DFT results

transition-state theory on r2SCAN+rVV10 with PBEsol's prefactor predicts that a single Rh adatom at an A step (with a square microfacet), with Zn in every second site of its edge, of Rh(111) (remark: this method missed its lab check on barriers; the slab's magnetism may be an artefact; the added element's arrangement is assumed; the prefactor is assumed, and may be tenfold off) has a rate constant k(25 °C) per path for descent of the step by the exchange mechanism of 1.8e+09 s⁻¹, a rate constant k(100 °C) per path for descent of the step by the exchange mechanism of 7.4e+09 s⁻¹, a rate constant k(250 °C) per path for descent of the step by the exchange mechanism of 3.7e+10 s⁻¹ and a rate constant k(400 °C) per path for descent of the step by the exchange mechanism of 9e+10 s⁻¹.
RPBE//rev-vdW-DF2 predicts that the reaction Ru(EtCp)(dmpd)* + H* → Ru(dmpd)* + EtCpH* on Ru(0001) (EtCpH: 1-ethylcyclopentadiene, dmpd: 2,4-dimethylpentadienyl) (remark: an adsorbed state has a lower form, perhaps behind a barrier; the path may rise further; only an estimate, as no saddle converged) has an activation barrier with respect to the separately adsorbed reactants of 1.42 eV.
transition-state theory on HSE06-D3(BJ)//r2SCAN+rVV10 gives the etch step (*O)2(*S)SiF + HF(g) + HF(g) → (*O)2SiF2 + *SH + HF(g) (HF breaking the Si-S back bond, with a second HF as the proton's relay; S in place of one of the site's O neighbours) on (101)-oriented α-cristobalite SiO2 with 4.9 single surface silanol groups per square nanometer (1.63 nm² slab model) (remark: r2SCAN+rVV10 missed its lab check on barriers) a log10 k (k in s⁻¹, reaction from the adsorbed state, 25 °C) of -11.4, a log10 k (k in s⁻¹, reaction from the adsorbed state, 250 °C) of -1.6 and a log10 k (k in s⁻¹, reaction from the adsorbed state, 600 °C) of 3.5.
r2SCAN-D4//ωB97X-D3(BJ) predicts that the reaction Mo(OH)2(g) + e⁻ → Mo(OH)⁺(g) + OH(g) + 2e⁻ (remark: not checked against measurements) has a thermochemical threshold at 0 K of 11.95 eV.
LC-ωPBE-D3(BJ)/SMD//B3LYP-D4 gives the aqueous oxidation of the Si-H bond of Si(OH)-H on an edge of a ten-atom cage cut from silicon and capped with H, as on a (100) face (a cluster model of silicon) by peracetic acid (+3 explicit H2O, 1 M etchant, 1-step oxidation, alternative to the lowest route found) (remark: this method missed its lab check) a ΔG‡ at 25 °C (maximum rise in G from the reactants or any prior minimum) of 146.2 kJ mol⁻¹.
r2SCAN+rVV10 gives pyrrole adsorbed on bare C54-TiSi2(001) (0.64 intact molecules per nm²) (remark: the thin slab distorts; the surface is metastable, as it has a lower form) a shortest N-Ti bond length between adsorbate and surface of 2.24 Å, a shortest C-Si bond length between adsorbate and surface of 1.96 Å, a largest Δd(C-C) on adsorption of 0.153 Å, a maximum change in C–N bond length upon adsorption of 0.143 Å and a maximum change in C–H bond length upon adsorption of 0.026 Å.
transition-state theory on HSE06-D3(BJ)//r2SCAN+rVV10 predicts that the etch step (*Si)3SiH + HCl(g) → (*Si)2SiHCl + *SiH (HCl breaking the Si-Si back bond) on Si(111) with one H on each top Si atom (A = 1.15 nm² per surface cell) (remark: r2SCAN+rVV10 missed its lab check on barriers) has a log10 of the rate per vacant site in s⁻¹ for barrier crossing from the gas phase, 1 Torr and 25 °C of -25.1, a log10 of the rate per vacant site in s⁻¹ for barrier crossing from the gas phase, 1 Torr and 250 °C of -13.0, a log10 of the rate per vacant site in s⁻¹ for barrier crossing from the gas phase, 1 Torr and 600 °C of -6.4, a log10 of the surface reaction rate constant in s⁻¹ at 25 °C, from the adsorbed state of -18.8 and a log10 of the surface reaction rate constant in s⁻¹ at 250 °C, from the adsorbed state of -5.7.
LDA gives antipolar ZrO2 (orthorhombic, Pbca, No. 61) with site occupancies of 6.25% Y (cation) and 3.12% F (anion) (fully relaxed, single Zr30Y2O62F2 SQS) (remark: not checked against measurements) a smallest of the three pseudocubic lattice parameters of 5.003 Å, a pseudocubic lattice parameter bpc, with apc ≤ bpc ≤ cpc of 5.055 Å and a longest pseudocubic lattice constant of 5.225 Å.
HSE06 gives Fe_Al in wurtzite AlN (remark: this method missed its lab check on levels) a full width at half maximum of the emission band at 300 K for hole capture at charge -1 of 0.59 eV.
RPBE//rev-vdW-DF2 gives the reaction SiHBr* → SiH* + Br* on Si-terminated TaSi2(10-12) (remark: the surface itself rearranges) a transition-state energy relative to the adsorbed reactant of 0.65 eV.
harmonic transition-state theory on RPBE//rev-vdW-DF2 gives the reaction MoF4* → MoF3* + F* on Si-terminated tetragonal MoSi2(112) (remark: the saddle is mainly another motion than the bond's breaking) a log10 of the forward rate constant in s⁻¹ at 200 °C of 9.8, a log10 of the forward rate constant in s⁻¹ at 300 °C of 10.3, a log10 of the forward rate constant in s⁻¹ at 400 °C of 10.6 and a log10(k_rev/s⁻¹) at 300 °C, per site at unit coverages of 2.0.
rev-vdW-DF2 gives CH2CC* → CHCC* + H* on the Si-terminated Mo5Si3(110) surface (remark: not checked against measurements) a reaction energy relative to isolated adsorbed species, without coadsorbate interactions of 0.13 eV.
PBEsol gives perovskite LaErO3 (stress-free, space group Pnma, pseudocubic axes a ≤ b ≤ c, single domain at 0 K and fixed strain) a static dielectric constant along a of 30.7, a static κ along the b axis of 30.7 and a static dielectric tensor component εcc of 50.6.
r2SCAN predicts that substitutional N at the O site in a-InGaZnO with In:Ga:Zn = 5:1:6 (at the oxygen site with four indium nearest neighbours at 1.99, 2.19, 2.20 and 2.24 Å prior to defect formation) (remark: a learned potential made the glass; not checked against measurements, and a related check on crystals missed; one site in one model) has an energy change on filling the oxygen vacancy from ½N2 (charge 0 before and -1 after, Fermi level at the conduction band edge, negative if favourable) of 0.88 eV and an energy change on filling the oxygen vacancy from ½N2 (charge +2 before and -1 after, Fermi level at the conduction band edge, negative if favourable) of 1.52 eV.
ωB97M-V/C-PCM//B3LYP-D4 gives aqueous-phase Ge–Si bond scission in the SiGe model cluster Ge(SiH3)(OH)2-SiH3 by H2O with the assistance of F⁻ (3 additional explicit water molecules, 1 M etchant, associative mechanism) (remark: this method missed its lab check) a free energy of the pre-reaction complex with respect to the isolated reactants at 25 °C of 11.7 kJ mol⁻¹, a relative Gibbs free energy of TS1 (Ge-O bond forming and 3 H transfers, 25 °C, separated reactants set to zero) of 78.5 kJ mol⁻¹, a G_rel of the 1st intermediate (adduct, T = 25 °C, referenced to separated reactants) of 70.4 kJ mol⁻¹, a Gibbs free energy of TS2 (Ge–Si bond cleavage) relative to the separated reactants at 25 °C of 121.5 kJ mol⁻¹, a G(INT2) − G(separated reactants) at 25 °C (bond broken, new group on the center) of 118.1 kJ mol⁻¹ and a ΔG(separated reactants → product complex) at 25 °C of -13.4 kJ mol⁻¹.
HSE06 gives an N dangling bond (backed by two Si) near the interface of Si3N4 on Si(001) (distance from interface 2 into the amorphous Si3N4: 0.1 Å) (remark: one site in one model) a net spin moment of the cell at charge 0 of 1 Bohr magnetons, a d_min of the N atom (bond to Si, q = 0) of 1.652 Å, a net atomic charge on the N atom from IAO population analysis, charge state 0 of -0.99 e and a largest atomic Hirshfeld spin population, on N, charge state 0 of 0.29 Bohr magnetons.
LDA predicts that (La, Al) co-substituted perovskite SrTiO3 (1 La on Sr sites and 1 Al on Ti sites per 4 formula units) (lowest arrangement found, (001) film clamped to the lattice of LaNiO3, space group P2, pseudocubic axes a ≤ b, single domain at 0 K and fixed strain) (remark: the same calculation in r2SCAN+rVV10 missed its lab check; for one orientation of the dopants; r2SCAN+rVV10 missed a lab check of how strain shifts anatase's soft mode; omits the quantum motion that keeps real SrTiO3 non-polar) has an induced polarization along the film normal at E = 1 MV/cm (softer bias polarity) of 5.57 μC/cm2 and a stored energy density U (E = 1 MV/cm, out of plane, softer polarity) of 2.76 J/cm³.
HSE06 gives an N atom (bonded to 2 Al at 1.88 to 1.90 Å and 2 Ga at 1.95 to 1.98 Å; 1.0 Å into the Al0.25Ga0.75N from the interface at the N face (000-1) of Al0.25Ga0.75N) in a stack of Al2O3 on Al0.25Ga0.75N(0001) (remark: one small model of the interface; the glass has partly ordered) a ground-state N partial charge from intrinsic atomic orbitals of -0.97 e.
optB88-vdW//rev-vdW-DF2 gives SiCl3N(CH3)2 adsorbate on NiSi2(111), Si-terminated (remark: the same calculation in rev-vdW-DF2 missed its lab check on binding energies) a free energy of adsorption with harmonic vibrational contributions at 200 °C and 10 Pa of 0.60 eV, a free energy of adsorption with harmonic vibrational contributions at 300 °C and 10 Pa of 0.87 eV and a free energy of adsorption with harmonic vibrational contributions at 400 °C and 10 Pa of 1.13 eV.
HSE06-D3(BJ)//r2SCAN+rVV10 gives the reaction RuCpEt(CO)2 → C9H9O2Ru* + H* (by C-H scission; RuCpEt(CO)2 = dicarbonyl(cyclopentadienyl)(ethyl)ruthenium) on native copper oxide modeled as Cu2O(100) with 5.6 bridging OH nm⁻² (slab cell with a surface area of 1.43 nm²) (remark: r2SCAN+rVV10 missed its lab check on barriers) a barrier height measured from the adsorbed state of 1.47 eV and an ETS relative to the separated reactants of 0.54 eV.
scalar-relativistic ωB97M-V predicts that an isolated neutral Zn–La atom pair (lowest electronic state found, relative to the separated-atom limit) (remark: not checked against measurements) has an interaction energy ΔE_int at 2.2 Å of 1.676 eV, an interaction energy ΔE_int at 2.4 Å of 0.578 eV and an interaction energy ΔE_int at 2.6 Å of 0.065 eV.
HSE06 on r2SCAN geometries predicts that an In atom (neighbours O at 2.11, 2.13, 2.16, 2.23 and 2.26 Å; nearest metal In at 3.24 Å; 2.22 Å from the defect) with the most spin in its sphere at an O vacancy (charge +1; the missing O was bonded to 4 In; nearest metals In at 2.2 Å, In at 2.3 Å, In at 2.3 Å, In at 2.4 Å and In at 3.6 Å) in a-InGaO (In:Ga = 3:1) (remark: not checked against measurements; a learned potential made the glass; it may ionize in a larger cell; this method's Ga and In couplings were 30 to 70% too small in two measured radicals; the isotropic part lacks core polarization; this form is never the stable one in HSE06) has a ¹¹⁵In Fermi contact hyperfine coupling of 1012 MHz, an A_min(¹¹⁵In) (hyperfine principal value of smallest magnitude) of 982 MHz, an intermediate-magnitude principal value of the ¹¹⁵In hyperfine tensor of 983 MHz and a ¹¹⁵In HFCC (largest-magnitude principal component) of 1073 MHz.
RPBE//rev-vdW-DF2 predicts that the splitting of surface-bound SiH into hydrogen and silicon adatoms on the (110) face of molybdenum precovered with 10.7 fluorine atoms per square nanometer (lateral cell area: 1.12 nm²) (remark: not checked against measurements; the layer rearranges into a higher form than its reference, and a lower one may exist; the layer has a lower arrangement that the search missed) has a reaction energy relative to isolated adsorbed species, without coadsorbate interactions of -0.12 eV.
RPBE on rescaled r2SCAN geometries gives a single H atom inserted into amorphous Ti60Ni40 (in one cell, at the highest saddle of the easiest endless path, with nearby atoms Ni 1.59, Ti 1.87, Ti 1.97, Ti 1.97 Å away, without zero-point energy) (remark: the same calculation in r2SCAN missed its lab check on diffusion barriers; for H in metallic glasses such barriers are mostly above the measured ones; a learned potential made the glass) a permeability activation energy EΦ per atom referenced to H2(g) of 0.02 eV and an activation energy for diffusion Qd of 0.58 eV.
HSE06 ΔSCF on r2SCAN+rVV10 geometries predicts that a Cl atom (bonded to 2 In of the surface) of the adsorbed product of the step HfCl4 → HfCl3* + Cl* on In2O3(111) (bixbyite, clean surface) (coverage = 0.56/nm2) (remark: not checked against measurements; the product may have lower forms) has a Cl 2p3/2 XPS chemical shift referenced to the Cl atom bonded to Hf in the free HfCl4 molecule of -2.64 eV.
ωB97X-D3(BJ) predicts that gaseous WF3Cl2⁻ (triplet, anion of: dichlorotrifluorotungsten) has a tungsten–fluorine distance (centre to ligand) of 1.885 Å, a tungsten–chlorine distance (centre to ligand) of 2.402 Å, an angle between two W–Cl bonds of 180 °, a ∠Cl–W–F of 90 ° and an angle between two W–F bonds of 120 °.
PBEsol + SOC + Landauer transport predicts that the [1-10] Σ3 asymmetric tilt GB of face-centered cubic Ir, boundary plane (7 7 -11)/(-5 -5 13) (remark: the same calculation in r2SCAN missed its lab check) has an AR of 0.663 fΩ m², an average electron reflection coefficient, incident from the (7 7 -11) grain of 54.9 %, an average electron reflection coefficient, incident from the (-5 -5 13) grain of 56.4 % and a Landauer G/A of 0.8395 ×10¹⁵ S/m².
transition-state theory on rev-vdW-DF2//r2SCAN+rVV10 predicts that the reaction Cl* + H* → HCl(g) (recombinative desorption) at two neighbouring rebonded atoms at a step's foot (Ge-Cl and Ge-H) on otherwise Cl-saturated Si(001)(2×1) containing rebonded SB steps (lateral cell area of 4.73 nm²) (remark: r2SCAN+rVV10 missed its lab check on barriers; a state with two lone dangling bonds may have a lower, spin-polarized form; the products lie above the transition state; the saddle may be that of another motion) has a log10[k(400 °C)/s⁻¹] of 2.4, a log10[k(600 °C)/s⁻¹] of 5.1, a log10[k(800 °C)/s⁻¹] of 6.9 and a log10[k(1000 °C)/s⁻¹] of 8.1.
HSE06 gives a Si DB (back bonds: 2 Ge, 1 O) near the HfO2/SiO2/Si0.75Ge0.25(001) interface (Si0.75Ge0.25 pseudomorphic to Si) (0.4-Å depth in Si0.75Ge0.25 relative to interface 4, where the lower (001) face of Si0.75Ge0.25 meets SiO2) (remark: one site in one model; this method failed its lab check on Si and SiC) a vertical charge transition level above the Si0.75Ge0.25 VBM (charge 0 → -1) of 1.23 eV, a relaxation energy after the vertical transition from charge 0 to -1 of 0.54 eV, a vertical charge transition level above the Si0.75Ge0.25 VBM (charge -1 → 0) of 0.13 eV, a relaxation energy after the vertical transition from charge -1 to 0 of 0.56 eV and a mass-weighted distortion ΔQ (0/-1) of 3.9 amu^½ Å.
r2SCAN+rVV10 predicts that a full inhibitor layer of butyltrihydroxysilane (bound by Si(nBu)(OH)3 → SiC4H11O3* + ½ H2) on clean copper (111) surface (1.48 nm² slab cell, inhibitor loading 5.4 molecules/nm²) (remark: some protons have moved) has a work function (WF) of 4.00 eV.
CCSD(T)//ωB97X-D3(BJ) gives the gas-phase ion-pair formation e⁻ + TiH3Cl → TiH3⁺ (rearranged) + Cl⁻ + e⁻ (remark: not checked against measurements) a thermochemical threshold at 0 K of 8.27 eV.
HISS gives vacant O site in amorphous In–Ga–Zn oxide (In:Ga:Zn = 1:3:2) (S1 (168-atom structural model)) (remark: a learned potential made the glass; not checked against measurements; corrected for the glass's own relaxation) a percolation barrier for migration, referenced to the deepest site, charge +2 of 1.90 eV.